r2SCAN predicts that LaMoO4(010) surface in C2/c (5.7 Å film) has a largest spin moment on one atom of 0.485 μB.
PBEsol gives a film, in (110) orientation, of IrCu (about 8 Å thick ({110} on the underlying tetragonal axes), with Ru for the outermost Cu) a mean distance to the nearest neighbour of 2.518 Å, a height between the outermost atoms of 5.794 Å and a distance from a replaced site to the nearest atom of the rest of the film of 2.539 Å.